Computed values

PET-OMAD-S (machine-learned potential) gives SnSi5 (space group P3m1, trigonal) a min. optical phonon freq. at Γ (imag. as negative) of 57.54 cm^-1. DFT (PBEsol) predicts that Hg2SSe (space group P3m1) (-1% uniaxial strain along [0001]) has a cell parameter a of 4.266 Å, a c-axis length of 6.893 Å, a D_calc of 7.831 g/cc, an average nearest-neighbour interatomic distance of 2.576 Å, a shortest Se–X distance (X in the first shell) of 2.635 Å and a maximum first-shell bond length around selenium of 2.666 Å.